- amorphous multicomponent oxide with In, Ga and Zn cations in a mole ratio of 1:3:6, Ga atom (bonded to 5 O; 3.94 Å from the defect) at interstitial H (charge -1; as a hydroxyl; nearest metals Zn at 2.4 Å, Zn at 2.4 Å, Zn at 2.6 Å, Zn at 2.7 Å and In at 2.7 Å): LAK on r2SCAN geometries (remark: such values missed their lab check; a learned potential made the glass; it may ionize in a larger cell; metals trap two of the electrons, and in HSE06 such forms are almost never as stable as charge +1; the sign means little, as η is near 1) quadrupole coupling C_Q of ⁷¹Ga -13.2 MHz
- β-Si3N4(0001) with 6.0 NH2 and 6.0 NH per nm², band of the twist of NH2 bonded to Hf and Si (mixed with the rock of NH2 bonded to Hf and Si; 2 modes per cell) at the reacting site after the step N-H* + Hf(OMe)4 → N-Hf(OMe)3* + MeOH, 1.5 nm² cell: rev-vdW-DF2 (remark: not checked against measurements; the product may have lower forms) infrared intensity (per cell, field normal to the surface) 9.7 km/mol
- elementary step SiClF* → SiCl* + F* on the Si-terminated (011) surface of PtSi (axes b < a < c): harmonic transition-state theory on optB88-vdW//rev-vdW-DF2 (remark: the same calculation in rev-vdW-DF2 missed its lab check on barriers) log10 of the forward rate constant in s⁻¹ (200 °C) 5.4, log10 of the forward rate constant in s⁻¹ (300 °C) 6.7, log10 of the forward rate constant in s⁻¹ (400 °C) 7.5, log10 of the backward rate constant in s⁻¹ (300 °C, per site at unit coverages) 3.5
- Si0.5Ge0.5(100)-(2×1), with one Cl on each dimer atom, etch step (*Ge)2GeCl2 + HCl(g) → (*Ge)GeCl3 + *GeH (HCl breaking the Ge-Ge back bond; once the site has reacted with 1 Cl2), at a site where one Ge atom starts bonded to Cl at 2.14, Cl at 2.25, Ge at 2.43, Ge at 2.53 Å, 1.22 nm² cell: RPBE//r2SCAN+rVV10 (remark: r2SCAN+rVV10 missed its lab check on barriers; includes the strain of a crowded layer; one random arrangement of the alloy) activation barrier (from the adsorbed state) 1.35 eV, transition-state energy (relative to the separated reactants) 1.21 eV, reverse barrier 1.24 eV
- bixbyite Y2O3, Si_{O}: r2SCAN with HSE06 band edges (remark: the host's gap may be too narrow) transition level above valence band (0/-2) 4.81 eV, transition level below conduction band (0/-2) 0.85 eV
- clean molybdenum (110) surface, tricarbonyl(trimethylenemethane)ruthenium adsorbed on a full inhibitor layer of 3-hexyne (bound by hexyne → C6H9* + ½ H2; 3.3 per nm²), 1.54 nm² supercell: transition-state theory on r2SCAN+rVV10 (remark: not checked against measurements; with estimated vibrations) log10 of the rate constant of molecular desorption in s⁻¹ (150 °C) 12.9
- N-for-O substitution in amorphous Ga-Zn oxide with 5 Ga to every 1 Zn, for E_F at the conduction band minimum and ½N2 and ½O2 reservoirs, at the oxygen site formerly bound to gallium at 1.87, 1.93 and 1.95 Å: DD-PBE0 (remark: a learned potential made the glass; not checked against measurements, and a related check on crystals missed; one site in one model) formation energy (charge +1) 6.74 eV, formation energy (charge -1) 2.81 eV
- reaction CH3COOH + Hf(OH)3(OHf(OH)3) → Hf(OH)3(OC(O)(CH3)) + Hf(OH)4 in aqueous solution, pure water as a continuum only, non-dissociated solutes at 1 mol/L: LC-ωPBE-D3(BJ)/SMD//B3LYP-D4 (remark: checked against only a few measurements) Gibbs energy of reaction at 25 °C 3.9 kJ/mol
- amorphous InGaZnO4 cooled from the melt at 3 K/ps, Zn atom (with a share of the trapped electrons; neighbours O at 1.98, 1.99 and 2.05 Å; nearest metal Ga at 2.51 Å; 1.45 Å from the defect) at an O vacancy (charge 0; the missing O was bonded to 2 Ga and 1 Zn; nearest metals Ga at 1.4 Å, Zn at 1.4 Å, Ga at 2.1 Å, Zn at 3.5 Å and Zn at 3.6 Å): r2SCAN meta-GGA (remark: not checked against measurements; a learned potential made the glass; with the core hole its sign may differ) initial-state Zn 1s binding-energy shift (relative to its element's mean in the defect-free film) 0.17 eV, initial-state Zn 1s binding-energy shift (relative to the same atom without the defect) 0.59 eV
- a-Si2N2O with NH2, OH and NH surface densities of 1.7, 3.4 and 3.4 nm⁻², reaction O-H* + Hf(NEtMe)4 → O-Hf(NEtMe)3* + HNEtMe (Hf(NEtMe)4 = tetrakis(ethylmethylamido)hafnium), 1.18 nm² slab cell, gas phase at 10 Pa: transition-state theory on rev-vdW-DF2//r2SCAN+rVV10 (remark: this method missed its lab check on sticking probabilities; an upper limit; its edge-sharing tetrahedra may be unusually reactive; no saddle was found; one patch of a glass that a learned potential made; the slab has a lower form) log10 of the reaction probability per collision (250 °C) 0.0
- product complex of the gas-phase reaction Hf(N(CH3)2)4 + SiH3NHSiH3 → Hf(N(SiH3)2)(N(CH3)2)3 + HN(CH3)2, singlet; second reactant: a molecular model of an imide bridge; surface modeled: silicon nitride: ωB97M-V//ωB97X-D3(BJ) (remark: not checked against measurements) enthalpy at 298 K relative to the separated reactants -107.0 kJ/mol
- wurtzite GaN (P6_3mc), Ru_{i}, lowest-energy configuration for each charge state: r2SCAN meta-GGA (remark: the spin is unsure; not checked against measurements) relaxation volume (charge 0) 21.5 Å³, slope of the formation energy with tensile biaxial strain in the (001) plane (charge 0) -326 meV/%, slope of the formation energy with tensile strain under uniaxial stress along [100] (charge 0, minimum over orientations) -114 meV/%, slope of the formation energy with tensile strain under uniaxial stress along [100] (charge 0, maximum over orientations) -103 meV/%
- ZrO2 in the tetragonal P42/nmc phase with 18.8% tin substitution on the cation sublattice, cell and ions relaxed to zero stress, single Zr26Sn6O64 SQS cell: DFT-LDA (remark: the same calculation in r2SCAN+rVV10 missed its lab check) mean static permittivity (at fixed strain) 50.8, lowest principal static permittivity (at fixed strain) 24.0, middle principal static permittivity (at fixed strain) 56.2, highest principal static permittivity (at fixed strain) 72.3
- EtNH2 adsorbed on α-quartz SiO2(0001) with 9.7 geminal silanols per nm², molecularly adsorbed at 0.70 per nm²: rev-vdW-DF2//r2SCAN+rVV10 (remark: the same calculation in r2SCAN+rVV10 missed its lab check) adsorption energy (negative if bound) -0.77 eV
- bare Ir(111), N atom (in C6H18N3Sn; bonded to 2 C and Sn, and to Ir of the surface; one of 2 alike) of reacted Sn(NMe2)4 (split into C6H18N3Sn (on Ir) and C2H6N (on Ir)), coverage 0.98 per nm²: PBEsol ΔSCF on r2SCAN+rVV10 geometries (remark: not checked against measurements; other products may be lower) core-level N 1s binding-energy shift (relative to N bonded to 2 C and Sn in gaseous Sn(NMe2)4, after adding the adsorbate-free surface's work function) 0.82 eV
- TiN(111) with a full monolayer of O at the next-layer N lattice sites and 1/3 ML H bonded to O, reaction O-H* + AlMe2(OiPr) → O-AlMe(OiPr)* + CH4 (AlMe2(OiPr) = isopropoxodimethylaluminium), 0.93 nm² supercell: r2SCAN+rVV10 Bader charge of the reacting H atom at the transition state 0.47 e, Bader charge of the reacting Al atom at the transition state 2.49 e, Bader charge of the reacting C atom at the transition state -0.64 e
- the reaction C2H5* → CH3CH* + H* on Si-terminated Mo5Si3(110): RPBE//rev-vdW-DF2 (remark: not checked against measurements) reaction energy (each species adsorbed separately) 0.00 eV
- H scission step AlH2(N(CH3)2)* → AlH(N(CH3)2)* + H* on the Al termination of RuAl(100): optB88-vdW//rev-vdW-DF2 (remark: the same calculation in rev-vdW-DF2 missed its lab check) activation barrier from the adsorbed reactant 0.88 eV, energy of the transition state relative to the gas-phase reactant -1.83 eV
- the gas-phase dissociation Mo(NtBu)Cl⁻ → Mo(NtBu)⁻ + Cl: ωB97M-V//ωB97X-D3(BJ) (remark: not checked against measurements) dissociation energy at 0 K 5.59 eV
- splitting of an adsorbed NHNH molecule into 2 NH adspecies on Ru(10-15): rev-vdW-DF2 (remark: this method missed its lab check) activation barrier from the adsorbed reactant 0.66 eV, energy of the transition state relative to the gas-phase reactant -2.53 eV
- hydrogenated silicon nitride glass (SiN:H, H atomic fraction 20%) represented by Si44N62H26, one NO molecule, most favorable site in one cell, center to nearest glass atom 2.97 Å before insertion, shortest contact after insertion 2.44 Å for N–H, no thermal motion: r2SCAN+rVV10 (remark: the glass is a bond-switching model; the search can miss sites where the gas takes an electron or reacts; a lower site may be missing) harmonic wavenumber of the guest with the glass held still (highest mode) 1970 cm-1, harmonic wavenumber of the guest with the glass held still (2nd highest mode) 120 cm-1, harmonic wavenumber of the guest with the glass held still (3rd highest mode) 60 cm-1, harmonic wavenumber of the guest with the glass held still (4th highest mode) 50 cm-1, harmonic wavenumber of the guest with the glass held still (5th highest mode) 40 cm-1, harmonic wavenumber of the guest with the glass held still (6th highest mode) 30 cm-1
- two-atom system of uncharged Ti and Bi in free space, lowest state found, referenced to the free atoms: scalar-relativistic ωB97M-V (remark: not checked against measurements) interaction energy (0.7 Å apart) 784.7 eV, interaction energy (0.8 Å apart) 476.9 eV, interaction energy (0.9 Å apart) 304.1 eV, interaction energy (1 Å apart) 200.7 eV
- adsorbate-free Ge(001)-(2×1) strained biaxially by +1.5% in the surface plane, reaction Ge2H6(g) → GeH3* + GeH3* (dissociative adsorption; the two halves go to the two atoms of one dimer) at whichever two nearby dimer atoms give the lowest path (bare Ge and bare Ge), 2.64 nm² surface cell: r2SCAN+rVV10 length of the new Ge-Ge bond in the product (shorter of two) 2.42 Å, length of the new Ge-Ge bond in the product (longer of two) 2.42 Å
- amorphous multicomponent oxide with In, Ga and Zn cations in a mole ratio of 5:1:3, In atom (bonded to 7 O; to 6 O without the defect; 3.91 Å from the defect) at an O vacancy holding one H (charge -1; as H on metal; the missing O was bonded to 3 In and 1 Zn; nearest metals In at 1.7 Å, Zn at 2.1 Å, In at 2.5 Å, In at 2.6 Å and In at 3.4 Å): r2SCAN meta-GGA (remark: such values missed their lab check, which had only other elements; a learned potential made the glass; it may ionize in a larger cell; metals trap two of the electrons, and in HSE06 such forms are almost never as stable as charge +1) quadrupole coupling C_Q of ¹¹⁵In 149 MHz, field-gradient asymmetry η 0.12
- Lu5Ge3 (P6_3/mcm), r2SCAN-relaxed structure: HSE06 hybrid DFT ballistic conductance per area (across the (0001) plane) 0.227 ×10¹⁵ S/m², ballistic conductance per area (across the (10-10) plane) 0.177 ×10¹⁵ S/m², ballistic conductance per area (across the (11-20) plane) 0.179 ×10¹⁵ S/m², ballistic conductance per area (across the (10-11) plane) 0.213 ×10¹⁵ S/m²
- the 180° domain wall on (110) in polar orthorhombic (Pca21) HfO2, a twin that exchanges a and b, by the operation (b,a,-c): r2SCAN+rVV10 (remark: not checked against measurements) wall energy 565.8 mJ/m², barrier for the whole wall to move one step (with oxygen staying in its cation tetrahedron) 112.3 mJ/m², field that removes the barrier for the whole wall to move at 0 K (with oxygen staying in its cation tetrahedron) 15 MV/cm, change in polarization across the wall (with oxygen staying in its cation tetrahedron) 108.0 μC/cm², expansion across the wall 6 pm
- fourth transition state in the aqueous cleavage of the Si-O bond of SiF3-OSiH3 (a cluster model of SiO2) by H3PO4, 3 further explicit waters, etchant at 1 mol/L, associative path; at this point: Si-O breaks and H transfer: ωB97M-V/SMD//B3LYP-D4 Si-O Wiberg bond order (bond to the leaving group) 0.05, intrinsic atomic orbital charge on the central Si 2.01 e, intrinsic atomic orbital charge on the leaving O -0.91 e
- aqueous conversion of [In(C2H6O2)(H2O)5]³⁺ (octahedral, singlet, ligand bound by 1 alcohol OH, protonated at alcohol O and coordinated alcohol O) to [In(C2H6O2)(H2O)6]³⁺ (capped trigonal prismatic, singlet, ligand bound by 1 alcohol OH, protonated at alcohol O and coordinated alcohol O), balanced by liquid water; ligand, in any protonation state: ethylene glycol: LC-ωPBE-D3(BJ)/SMD//B3LYP-D4 with no outer waters (remark: not checked against measurements) standard Gibbs energy change at 25 °C 19.0 kJ/mol
- C (Fd-3m), Li_{i}, net charge -1 per defect, number density 1 x 10^20/cm^3, scattering by free charge carriers excluded: PBEsol (partly with r2SCAN force constants) + T-matrix and Boltzmann transport (remark: the same calculation in r2SCAN missed its lab check on dopants that give free carriers; from a small supercell, whose images affect the defect strongly) reduction of the lattice thermal conductivity at 300 K 63 %, added thermal resistivity at 300 K 0.73 m K/kW
- gas-phase electron-impact dissociative ionization IrO2H + e⁻ → O⁺ + Ir(O)H + 2e⁻: B2GP-PLYP-D3(BJ)//ωB97X-D3(BJ) (remark: not checked against measurements) thermochemical threshold energy at 0 K 19.90 eV
- amorphous In-Ga mixed oxide with a molar In-to-Ga ratio of 1:2, Ga atom (bonded to 4 O; 3.03 Å from the defect) at an O vacancy holding one H (charge +1; as H on metal; the missing O was bonded to 4 Ga; nearest metals Ga at 1.8 Å, Ga at 2.0 Å, Ga at 2.2 Å, Ga at 2.2 Å and Ga at 3.3 Å): r2SCAN meta-GGA (remark: not checked against measurements; a learned potential made the glass; without the cell's charged background, about 0.2 eV higher per unit of positive charge; with the core hole its sign may differ) initial-state Ga 1s binding-energy shift (relative to its element's mean in the defect-free film) 0.29 eV, initial-state Ga 1s binding-energy shift (relative to the same atom without the defect) 0.13 eV
- loss of one Br atom from adsorbed SiH2Br to the surface, forming SiH2* and Br*, on Si-terminated Mo3Si(110): rev-vdW-DF2 (remark: not checked against measurements) reaction energy (each species adsorbed separately) -0.20 eV